First-principles data

When Al6P2AsSb3 in P3m1, no. 156 is calculated with GGA-PBEsol (remark: doubtful: the gap is so narrow that the bands may be inverted), the effective mass of electrons is 0.37 m_0.